Computed values

Formula	System	Theory	Remark	Result
amorphous SiO2 surface bearing 4.1 OH per square nanometre	etch step (*O)3SiF + HF(g) + NH3(g) → (*O)2SiF2 + *OH + NH3(g) (HF breaking the Si-O back bond, with NH3 as the proton's relay), four-coordinate silicon site, initial bond distances 1.59 Å to fluorine and 1.60, 1.63 and 1.63 Å to oxygen, 1.45 nm² cell	r²SCAN+rVV10	a proton is already shared or passed in the adsorbed state; one patch of a glass that a learned potential made; one site of one small amorphous model; the reference surface relaxed to a lower form; the surface is metastable, as it has a lower form	zero-point correction to the co-adsorption energy of both molecules before reaction 0.21 eV
OH/H-terminated Si0.5Ge0.5(100) (OH on Si and H on Ge in each dimer, alternating sides of the row)	etch step (*GeH)(*Si)2Si(OH) + HF(g) + H2O(g) → (*GeH)(*Si)2SiF + H2O(g) + H2O(g) (HF replacing OH, with H2O as the proton's relay), central Si, starting bonds to O/Si/Si/Ge = 1.66/2.35/2.36/2.47 Å, dissociation of the 1.66 Å bond, 1.22 nm² per cell	r²SCAN+rVV10	one random arrangement of the alloy	zero-point correction to the co-adsorption energy of both molecules before reaction 0.19 eV; zero-point correction to the reaction energy (from the separated reactants to the separated products) 0.03 eV
β-Si3N4(0001) with 6.0 NH2 and 6.0 NH per nm²	etch step (*N)2(*NH)Hf(NH2) + HF(g) + H2O(g) → (*N)2(*NH)HfF + H2O(g) + NH3(g) (HF replacing NH2, with H2O as the proton's relay; Hf in place of the reacting Si atom; the site also has a dative bond to *NH), 1.50 nm² cell	r²SCAN+rVV10	a proton is already shared or passed in the adsorbed state	zero-point correction to the co-adsorption energy of both molecules before reaction 0.25 eV
amorphous Si2N2O surface with 1.7 NH2/nm², 3.4 OH/nm² and 3.4 NH/nm²	etch step (*N)(*O)2SiF + HF(g) + NH3(g) → (*N)(*O)SiF2 + *OH + NH3(g) (HF breaking the Si-O back bond, with NH3 as the proton's relay), initial Si coordination: F 1.59, O 1.62, O 1.62, N 1.70 Å, 1.62 Å bond broken, cell area 1.18 nm²	r²SCAN+rVV10	a proton is already shared or passed in the adsorbed state; one patch of a glass that a learned potential made; one site of one small amorphous model; the surface is metastable, as it has a lower form	zero-point correction to the co-adsorption energy of both molecules before reaction 0.21 eV